Q: What does r2SCAN+rVV10 give for TiP3N6 [Pnnm]?
A: The V/N is 10.9 A^3/atom.

Q: What does DFT-r2SCAN give for Ir2O3F [P2/m]?
A: The V/N is 11.2 A^3/atom.